DFT results

* a-InGaZnO4, Ga atom (neighbours O at 1.85, 1.87 and 1.92 Å; H at 1.60 Å; nearest metal Ga at 2.97 Å; 1.6 Å from the defect) at interstitial H (charge -1; as H on metal; nearest metals Ga at 1.6 Å, Zn at 2.0 Å, Ga at 2.8 Å, In at 3.0 Å and Ga at 3.3 Å): r²SCAN (remark: such values missed their lab check; a learned potential made the glass; usually not the lowest form at this charge; includes a lasting rearrangement of the glass) C_Q(⁷¹Ga) -18.0 MHz, electric-field-gradient (EFG) asymmetry η 0.63